| Compound | System | Functional | Remark | Electronic free energy relative to AbA BaB stacking with 3×10¹³ holes per cm² [meV per unit cell] | Electronic free energy relative to AbA BaB stacking with 1×10¹³ holes per cm² [meV per unit cell] | Electronic free energy relative to AbA BaB stacking with 0.3×10¹³ holes per cm² [meV per unit cell] | Electronic free energy relative to AbA BaB stacking with no carriers [meV per unit cell] | Electronic free energy relative to AbA BaB stacking with 0.3×10¹³ electrons per cm² [meV per unit cell] | Electronic free energy relative to AbA BaB stacking with 1×10¹³ electrons per cm² [meV per unit cell] |
|---|---|---|---|---|---|---|---|---|---|
| an antiparallel bilayer of MoSe2 on WSe2 in AbA CbC stacking | sites lettered from the bottom, anions in capitals, strained to a common lattice, doped by two symmetric gates, carriers at 300 K, atoms held fixed | LDA | not checked against measurements | 37.65 | 36.69 | 36.25 | 36.05 | 36.20 | 36.51 |